Computed values

With transition-state theory on HSE06-D3(BJ)//r2SCAN+rVV10 with a ωB97M-V cluster correction, we obtain for the reaction O-H* + GeH4 → O-GeH3* + H2 (first ligand exchange) on α-cristobalite SiO₂(101) surface with 4.9 single silanol groups/nm² (in-plane supercell area of 1.63 nm²) (remark: r2SCAN+rVV10 missed its lab check on barriers) a log_10 k(300 °C) for barrier crossing by the adsorbed reactant (k in s⁻¹) of -6.1 and a log_10 k(400 °C) for barrier crossing by the adsorbed reactant (k in s⁻¹) of -3.4.